First-principles data

diamond cubic Si (space group Fd-3m), S on Si's site, neutral | HSE06 (partly with r2SCAN force constants) + T-matrix and Boltzmann transport (remark: the same calculation in r2SCAN missed its lab check; rough, as it's largely extrapolated to long waves; rough, as its electronic state depends on the k-points; the force constants are rough) | lattice thermal conductivity at 300 K (1e21 defects/cm³): 19.5 W/(m K)
beta-Si₃N₄ (space group P6₃/m, #176), Na at an interstitial site (Naᵢ), q = +1, w/o free-carrier scattering, directional avg. | PBEsol (partly with r2SCAN force constants) + T-matrix and Boltzmann transport (remark: the same calculation in r2SCAN missed its lab check on dopants that give free carriers; the defect's scattering is probably a little low; this method makes the pure crystal's conductivity far too high; rough, as an atom is too loosely held to be harmonic) | lattice thermal conductivity at 300 K (1e17 defects/cm³): 163 W/(m K) | lattice thermal conductivity at 300 K (1e18 defects/cm³): 162 W/(m K) | lattice thermal conductivity at 300 K (1e19 defects/cm³): 156 W/(m K) | lattice thermal conductivity at 300 K (1e20 defects/cm³): 122 W/(m K) | lattice thermal conductivity at 300 K (1e21 defects/cm³): 55.8 W/(m K)
ZnTe (space group F-43m), Si on Te's site, charge -2, no free-carrier scattering, 1e20 defects/cm³ | PBEsol (partly with r2SCAN force constants) + T-matrix and Boltzmann transport (remark: the same calculation in r2SCAN missed its lab check on dopants that give free carriers; the defect's scattering is probably a little low; the change in the bonds probably reaches beyond the atoms calculated) | lattice thermal conductivity at 300 K (with only the defect's force-constant change): 17.2 W/(m K)
4H-SiC (space group P6₃mc, #186), W atom occupying a Si lattice site (W(Si)), 4H structure, defect on Si_k with net charge +1 and 1 unpaired electron, carrier scattering not included, 1e20 defects per cm³, mean over crystal directions | PBEsol (partly with r2SCAN force constants) + T-matrix and Boltzmann transport (remark: the same calculation in r2SCAN missed its lab check on dopants that give free carriers; the defect's scattering is probably a little low; leaves out scattering by the defect's spin or reorientation; rough, as its electronic state depends on the k-points; the force constants are rough; sensitive to a small gap between the defect's levels) | lattice thermal conductivity at 300 K (free paths limited by boundaries to 20 nm): 23.1 W/(m K) | lattice thermal conductivity at 300 K (free paths limited by boundaries to 100 nm): 44.1 W/(m K) | lattice thermal conductivity at 300 K (free paths limited by boundaries to 1000 nm): 60.5 W/(m K)
zincblende GeSi (space group F4̄3m, #216), Mg atom occupying a Si lattice site (Mg(Si)), ordered supercell, q = 0, 2 unpaired spins, defect density 1e20 cm⁻³ | r2SCAN + T-matrix and Boltzmann transport (remark: this method missed its lab check; leaves out scattering by the defect's spin or reorientation; the change in the bonds probably reaches beyond the atoms calculated; rough, as its electronic state depends on the k-points; the real, disordered material conducts heat much less well; sensitive to a small gap between the defect's levels) | lattice thermal conductivity at 300 K (with only the defect's mass change): 127 W/(m K) | lattice thermal conductivity at 300 K (with only the defect's force-constant change): 41.2 W/(m K)
corundum (Al₂O₃), H atom occupying an O lattice site (H(O)), 1×10²⁰ defects per cm³, -2 charge state, spin 1/2, H relaxed to an interstitial-like position next to its vacated site, excluding scattering by free carriers | PBEsol (partly with r2SCAN force constants) + T-matrix and Boltzmann transport (remark: the same calculation in r2SCAN missed its lab check on dopants that give free carriers; the defect's scattering is probably a little low; leaves out scattering by the defect's spin or reorientation) | lattice thermal conductivity at 300 K (perpendicular to c): 23.1 W/(m K) | lattice thermal conductivity at 300 K (along c): 22.4 W/(m K)
InP, As atom occupying an In lattice site (As(In)), charge state +1, 1 unpaired electron, free-carrier scattering neglected | PBEsol (partly with r2SCAN force constants) + T-matrix and Boltzmann transport (remark: the same calculation in r2SCAN missed its lab check on dopants that give free carriers; the defect's scattering is probably a little low; leaves out scattering by the defect's spin or reorientation; from a small supercell, whose images affect the defect strongly) | lattice thermal conductivity at 300 K (1e17 defects/cm³): 50.9 W/(m K) | lattice thermal conductivity at 300 K (1e18 defects/cm³): 48.8 W/(m K) | lattice thermal conductivity at 300 K (1e19 defects/cm³): 37.6 W/(m K) | lattice thermal conductivity at 300 K (1e20 defects/cm³): 19.1 W/(m K) | lattice thermal conductivity at 300 K (1e21 defects/cm³): 7.73 W/(m K)
cassiterite (SnO₂), Fe atom occupying a Sn lattice site (Fe(Sn)), orientation-averaged, defect charge -1, spin moment 5 μB, concentration 1·10²⁰ cm⁻³, neglecting scattering by free electrons and holes | HSE06 (partly with r2SCAN force constants) + T-matrix and Boltzmann transport (remark: the same calculation in r2SCAN missed its lab check on dopants that give free carriers; the defect's scattering is probably a little low; leaves out scattering by the defect's spin or reorientation) | lattice thermal conductivity at 300 K (with only the defect's force-constant change): 42.4 W/(m K)
beta-Ga₂O₃ (space group C2/m, #12), Se atom occupying an O lattice site (Se(O)), O site of threefold coordination with two octahedrally coordinated Ga neighbors, +2 charge state, Se displaced off the site, without free-carrier scattering, defect density 1×10^20 cm^-3, orientation-averaged | PBEsol (partly with r2SCAN force constants) + T-matrix and Boltzmann transport (remark: the same calculation in r2SCAN missed its lab check on dopants that give free carriers; the defect's scattering is probably a little low) | lattice thermal conductivity at 300 K (with only the defect's force-constant change): 12.3 W/(m K)
AlN, Ni at an interstitial site (Niᵢ), 1×10²⁰ defects per cm³ in the +1 charge state, 1 unpaired spin each, without phonon-carrier scattering, isotropic average | HSE06 (partly with r2SCAN force constants) + T-matrix and Boltzmann transport (remark: the same calculation in r2SCAN missed its lab check on dopants that give free carriers; the defect's scattering is probably a little low; leaves out scattering by the defect's spin or reorientation) | lattice thermal conductivity at 300 K (with only the defect's force-constant change, as if it had no mass): 123 W/(m K)
Ge, substitutional S (S(Ge)), [defect] = 1×10²⁰ cm⁻³, q = +2, ignoring scattering from mobile carriers | PBEsol (partly with r2SCAN force constants) + T-matrix and Boltzmann transport (remark: the same calculation in r2SCAN missed its lab check on dopants that give free carriers; from a small supercell, whose images affect the defect strongly; the host's gap nearly or wholly closes in this functional; the force constants are rough; sensitive to a small gap between the defect's levels) | lattice thermal conductivity at 300 K (with only the defect's mass change): 46.4 W/(m K) | lattice thermal conductivity at 300 K (with only the defect's force-constant change): 40.2 W/(m K)
monoclinic HfO₂, Ni atom occupying a Hf lattice site (Ni(Hf)), charge -2, 2 unpaired electrons, no free-carrier scattering, 1×10²⁰ defects/cm³, axes a < b < c | r2SCAN + T-matrix and Boltzmann transport (remark: this method missed its lab check on dopants that give free carriers; the defect's scattering is probably a little low; leaves out scattering by the defect's spin or reorientation; the host's anharmonic force constants fit less well than usual) | lattice thermal conductivity at 300 K (along a): 11.2 W/(m K) | lattice thermal conductivity at 300 K (along b): 12.4 W/(m K) | lattice thermal conductivity at 300 K (perpendicular to a and b): 9.70 W/(m K)
MgO, Pd atom occupying a Mg lattice site (Pd(Mg)), [defect] = 1×10²⁰ cm⁻³, q = +2, ignoring scattering from mobile carriers | HSE06 (partly with r2SCAN force constants) + T-matrix and Boltzmann transport (remark: the same calculation in r2SCAN missed its lab check on dopants that give free carriers; the defect's scattering is probably a little low) | lattice thermal conductivity at 300 K (free paths limited by boundaries to 20 nm): 16.4 W/(m K) | lattice thermal conductivity at 300 K (free paths limited by boundaries to 100 nm): 24.9 W/(m K) | lattice thermal conductivity at 300 K (free paths limited by boundaries to 1000 nm): 33.0 W/(m K)
cubic AlP, Mg at an interstitial site (Mgᵢ), [defect] = 1×10²⁰ cm⁻³, q = +2, ignoring scattering from mobile carriers | HSE06 (partly with r2SCAN force constants) + T-matrix and Boltzmann transport (remark: the same calculation in r2SCAN missed its lab check on dopants that give free carriers; the defect's scattering is probably a little low) | lattice thermal conductivity at 300 K (free paths limited by boundaries to 20 nm): 10.3 W/(m K) | lattice thermal conductivity at 300 K (free paths limited by boundaries to 100 nm): 21.3 W/(m K) | lattice thermal conductivity at 300 K (free paths limited by boundaries to 1000 nm): 41.1 W/(m K)
ZnInGaO₄ (space group R3m, #160), W atom occupying an In lattice site (W(In)), ordered cell, defect charge +2, 1 unpaired e⁻, free-carrier scattering omitted, nd = 1e20 cm⁻³, isotropic average | PBEsol (partly with r2SCAN force constants) + T-matrix and Boltzmann transport (remark: the same calculation in r2SCAN missed its lab check on dopants that give free carriers; the defect's scattering is probably a little low; leaves out scattering by the defect's spin or reorientation; the change in the bonds probably reaches beyond the atoms calculated; the real, disordered material conducts heat much less well; sensitive to a small gap between the defect's levels) | lattice thermal conductivity at 300 K (with only the defect's force-constant change): 17.1 W/(m K)
cubic In₂O₃, Na atom occupying an In lattice site (Na(In)), In(C2) site, q = -2, without phonon-carrier scattering, n_def = 1e20 cm⁻³ | HSE06 (partly with r2SCAN force constants) + T-matrix and Boltzmann transport (remark: the same calculation in r2SCAN missed its lab check on dopants that give free carriers; the defect's scattering is probably a little low; the change in the bonds probably reaches beyond the atoms calculated) | lattice thermal conductivity at 300 K (free paths limited by boundaries to 20 nm): 3.53 W/(m K) | lattice thermal conductivity at 300 K (free paths limited by boundaries to 100 nm): 5.74 W/(m K) | lattice thermal conductivity at 300 K (free paths limited by boundaries to 1000 nm): 9.45 W/(m K)
ZnO, Ba atom occupying a Zn lattice site (Ba(Zn)), direction-averaged, at a neutral defect density of 1e20 cm^-3 | r2SCAN + T-matrix and Boltzmann transport (remark: this method missed its lab check; may not be converged in the phonon mesh) | lattice thermal conductivity at 300 K (with only the defect's mass change): 37.2 W/(m K) | lattice thermal conductivity at 300 K (with only the defect's force-constant change): 28.1 W/(m K)
AlSb, Ge atom occupying an Al lattice site (Ge(Al)), charge state -1, off-site Ge (interstitial–vacancy-like), free-carrier scattering neglected, defect concentration 1×10²⁰ cm⁻³ | r2SCAN + T-matrix and Boltzmann transport (remark: this method missed its lab check on dopants that give free carriers; the defect's scattering is probably a little low) | lattice thermal conductivity at 300 K (with only the defect's force-constant change): 18.5 W/(m K)
zinc-blende InAs (space group F-43m), Br on As's site, charge +2, no free-carrier scattering, 1e20 defects/cm³ | HSE06 (partly with r2SCAN force constants) + T-matrix and Boltzmann transport (remark: the same calculation in r2SCAN missed its lab check on dopants that give free carriers) | lattice thermal conductivity at 300 K (with only the defect's mass change): 27.2 W/(m K)
zinc-blende GaSb (space group F-43m), Na on Ga's site, charge -2, Na relaxed off the site, like an interstitial beside a vacancy, no free-carrier scattering, 1e20 defects/cm³ | r2SCAN + T-matrix and Boltzmann transport (remark: this method missed its lab check on dopants that give free carriers) | lattice thermal conductivity at 300 K (with only the defect's mass change): 32.7 W/(m K)
diamond (C), substitutional Ru (Ru(C)), 1 × 10²⁰ cm⁻³ defects in the +1 charge state, 1 unpaired electron each, excluding scattering by free carriers | r2SCAN + T-matrix and Boltzmann transport (remark: this method missed its lab check on dopants that give free carriers; leaves out scattering by the defect's spin or reorientation; rough, as its electronic state depends on the k-points; sensitive to a small gap between the defect's levels) | lattice thermal conductivity at 300 K (free paths limited by boundaries to 20 nm): 61.8 W/(m K) | lattice thermal conductivity at 300 K (free paths limited by boundaries to 100 nm): 163 W/(m K) | lattice thermal conductivity at 300 K (free paths limited by boundaries to 1000 nm): 296 W/(m K)
GaN, Sb atom occupying a Ga lattice site (Sb(Ga)), 1×10²⁰ defects per cm³ in the +1 charge state, 1 unpaired spin each, without phonon-carrier scattering, isotropic average | PBEsol (partly with r2SCAN force constants) + T-matrix and Boltzmann transport (remark: the same calculation in r2SCAN missed its lab check on dopants that give free carriers; leaves out scattering by the defect's spin or reorientation) | lattice thermal conductivity at 300 K (with only the defect's mass change): 155 W/(m K)
ZnSe, C atom occupying a Se lattice site (C(Se)), q = -2, without phonon-carrier scattering | PBEsol (partly with r2SCAN force constants) + T-matrix and Boltzmann transport (remark: the same calculation in r2SCAN missed its lab check on dopants that give free carriers; the defect's scattering is probably a little low) | lattice thermal conductivity at 300 K (1e17 defects/cm³): 18.1 W/(m K) | lattice thermal conductivity at 300 K (1e18 defects/cm³): 18.1 W/(m K) | lattice thermal conductivity at 300 K (1e19 defects/cm³): 17.5 W/(m K) | lattice thermal conductivity at 300 K (1e20 defects/cm³): 14.4 W/(m K) | lattice thermal conductivity at 300 K (1e21 defects/cm³): 7.64 W/(m K)
GaP, Ru atom occupying a Ga lattice site (Ru(Ga)), [defect] = 1×10²⁰ cm⁻³, q = +1, ignoring scattering from mobile carriers | r2SCAN + T-matrix and Boltzmann transport (remark: this method missed its lab check on dopants that give free carriers; the defect's scattering is probably a little low) | lattice thermal conductivity at 300 K (free paths limited by boundaries to 20 nm): 7.16 W/(m K) | lattice thermal conductivity at 300 K (free paths limited by boundaries to 100 nm): 18.4 W/(m K) | lattice thermal conductivity at 300 K (free paths limited by boundaries to 1000 nm): 45.7 W/(m K)